First-principles data

As1 Ga3 In1 Sb3 [Pmm2], uniaxial strain ∥ [100]: +0.75%; DFT-PBEsol; cell volume per atom: 28 A^3/atom